First-principles data

HSE predicts that a cobalt atom occupying a boron lattice site (CoB) in h-BN (P6_3/mmc, hexagonal) (remark: this method missed its lab check on levels) has a zero phonon line (electron capture at charge 0) of 2.89 eV, a relaxation energy (electron capture at charge 0) of 0.50 eV, a mean phonon energy (electron capture at charge 0) of 132 meV, a classical barrier to nonradiative capture (electron capture at charge 0) of 2.89 eV, an emission peak if radiative (electron capture at charge 0) of 2.40 eV and an emission width at 300 K (electron capture at charge 0) of 0.61 eV.

r2SCAN ΔSCF on r2SCAN+rVV10 geometries gives a surface Ru atom (bonded to 3 H and 9 Ru, and to P of the adsorbate; 0.3 Å above the adsorbate-free surface's top heavy atom) beside intact adsorbed PH3 on ruthenium (0001) bearing a complete H adlayer in the fcc positions (0.99 nm⁻² coverage) (remark: its lab check passed, but had no case like this) a core-level Ru 3d5/2 binding energy (from the Fermi level, calibrated to one measured line) of 280.01 eV, a core-level Ru 3d5/2 binding-energy shift (relative to the substrate's own line) of 0.02 eV, an initial-state part of the Ru 3d5/2 shift (relative to the substrate's own line) of -0.08 eV and a final-state (screening) part of the Ru 3d5/2 shift (relative to the substrate's own line) of 0.10 eV.

PBE0-D3(BJ)/SMD//B3LYP-D4 with 12 explicit outer waters gives the aqueous equilibrium [CoF5(H2O)]²⁻ + F⁻ ⇌ [CoF6]³⁻ + H2O (remark: the same calculation in ωB97M-V/SMD missed its lab check; the method's mean absolute error on like measurements is 2.2 log units; a species may have a lower form) a log10 of the binding constant at 25 °C of -4.6.

r2SCAN ΔSCF gives Bi on Si's site next to Ge on Si's site in diamond cubic Si (Fd-3m) (charge +1, atom: Si with 3 Si at 2.34 Å and 1 Bi at 2.62 Å, 2.6 Å from the defect) (remark: such values missed their lab check; one k-point can split like atoms by about 0.3 eV; the frozen core may make Si's shifts 10 to 20% too large) a core-level Si 2p binding-energy shift (relative to the perfect crystal) of 0.49 eV, an initial-state part of the Si 2p shift (relative to the perfect crystal) of 0.58 eV and a final-state (screening) part of the Si 2p shift (relative to the perfect crystal) of -0.09 eV.

r2SCAN+rVV10//rev-vdW-DF2 predicts that SiH2I2 adsorbed on Si-terminated CoSi2(111) precovered with 4.0 (Cp) per nm² (1.49 nm² of surface per periodic cell) (remark: the same calculation in rev-vdW-DF2 missed its lab check on clean surfaces; the clean surface's cell may differ in width) has a change in adsorption energy from the clean surface (positive if weaker) of -0.05 eV.

ωB97M-V//r2SCAN+rVV10 predicts that the reaction O-H* + HfCpCl3 → O-HfCl3* + CpH (HfCpCl3 = trichloro(cyclopentadienyl)hafnium) on amorphous SiO2 with 4.1 OH per nm² (1.45 nm² cell) (remark: r2SCAN+rVV10 missed its lab check on barriers; one patch of a glass that a learned potential made; the reference surface relaxed to a lower form; the slab has a lower form) has a transition-state energy (relative to the separated reactants) of 0.12 eV.

transition-state theory on optB88-vdW//r2SCAN+rVV10 predicts that the reaction O-[C5H13O2Si]* + Hf(NMe2)4 → O-Hf(NMe2)3* + [C5H13O2Si]NMe2* (Hf(NMe2)4 = tetrakis(dimethylamido)hafnium) at a full inhibitor layer of trimethoxy(propyl)silane (bound by Si(nPr)(OMe)3 + H* → SiC5H13O2* + CH4O; 2.0 per nm²), less one molecule per cell, on amorphous TiO2 with 4.1 OH per 100 Å² of surface (1.46 nm² surface unit cell, gas-phase pressure of 10 Pa) (remark: not checked against measurements; an unconfirmed saddle; one patch of a glass that a learned potential made; other bonds change too; the product can fall back, so it assumes a further step that takes 1 s; with estimated vibrations) has a log10 of the net rate per site in s⁻¹, ignoring competing reactions (150 °C) of -9.5, a log10 of the net rate per site in s⁻¹, ignoring competing reactions (250 °C) of -11.0 and a log10 of the net rate per site in s⁻¹, ignoring competing reactions (350 °C) of -12.3.

ωB97M-V//PBE0-D3(BJ) predicts that the gas-phase reaction SbH3 → SbH2 + H has a bond dissociation enthalpy at 298 K of 274.9 kJ/mol, a Gibbs energy of reaction at 298 K and 1 bar of 240 kJ/mol, a Gibbs energy of reaction at 500 K and 1 bar of 216 kJ/mol and a Gibbs energy of reaction at 700 K and 1 bar of 191 kJ/mol.

DFT-LDA gives wurtzite AlN co-doped with Zn (16.7% of cation sites) and Si (16.7% of cation sites) ((0001) film, biaxial strain ε = -3%, one quasi-random cation arrangement in an Al32Zn8Si8N48 cell) (remark: the same calculation in r2SCAN+rVV10 missed its lab check) an optical permittivity perpendicular to c of 4.71 and an optical permittivity along c of 5.04.

r2SCAN+rVV10 gives an M-phase (P21/c) ZrO2 (-101) film with 8 layers of metal ions and vacuum on both sides (uncovered surfaces) (remark: not checked against measurements) an effective coordination number in cation layer 1 (counted from the surface, mean of both faces) of 4.8, an effective coordination number in cation layer 2 (counted from the surface, mean of both faces) of 6.8, an effective coordination number in cation layer 3 (counted from the surface, mean of both faces) of 6.9 and an effective coordination number in cation layer 4 (counted from the surface, mean of both faces) of 6.8.

r2SCAN+rVV10 predicts that wurtzite Al0.75Sc0.25N co-doped with Mg (2.08% of cation sites) and Si (2.08% of cation sites) (unstressed, disorder represented by a single Al34Sc12SiMgN48 quasirandom cell) (remark: this method missed its lab check) has an optical permittivity perpendicular to c of 4.79 and an optical permittivity along c of 5.01.

transition-state theory on r2SCAN+rVV10 gives the reaction Si-O + H2O → Si-OH + H-O of one molecule with one Si-O bond in a-HfSiO4 (scission of one typical 1.61 Å bond, first shell of attacked Si: 4 O, of departing O: 1 Si + 2 Hf, O-centered angles involving this bond 96° and 159°) (remark: not checked against measurements; a learned potential made the glass; other bonds change too; may be several orders of magnitude too high; the search is unsure in glasses with a metal; includes the molecule's move from another atom, where it may react more easily; rough, as the saddle's unstable mode wasn't resolved; the attacked bond doesn't fully break; no tunnelling or back reaction) a log10 of the rate constant in s⁻¹ (once the molecule is beside the bond, 25 °C) of -5.4.